Within PBEsol, the (112̄0) face of ordered Si₀.₅Ge₀.₂₅Sn₀.₂₅ [P3m1, #156] (hydrogen-terminated film, 4.1 Å thick) is found to have a CBM depth below vacuum of 3.03 eV.
Within LDA, the (112̄0) face of CdSnAs₂ [R3̄m, #166] (4.0 Å thick) is found to have a CBM depth below vacuum of 4.11 eV. Measurements on CdSnAs2 (I-42d) find an electron affinity of 4.9 eV.
The (1 1 0) face of ordered Ge₀.₅Si₀.₅O₂ [I4₁md, #109] (6.5 Å thick) was studied in PBEsol, where its CBM depth below vacuum equals 5.59 eV.
Within PBEsol, the (1 1 0) face of ordered Sc₀.₅Al₀.₅N [P4/mmm, #123] (6.4 Å thick) is found to have a CBM depth below vacuum of 2.35 eV.
Within LDA, the (1 1 0) face of beta-CsCl (4.9 Å thick) is found to have a CBM depth below vacuum of 1.48 eV.
Within LDA, the (1 1 0) face of chalcopyrite AgGaS₂ [I4̄2d, #122] (4.0 Å thick) is found to have a CBM depth below vacuum of 3.99 eV.
The (112̄0) face of ordered Sc₀.₇₅In₀.₂₅N [R3̄m, #166] (8.0 Å thick) was studied in PBE0, where its CBM depth below vacuum equals 2.40 eV.
Within r2SCAN+D3(BJ), an atomically thin sheet of WMoS₂Se₂ [Cm, #8] (2-layer slab) (remark: doubtful) is found to have a CBM depth below vacuum of 4.14 eV.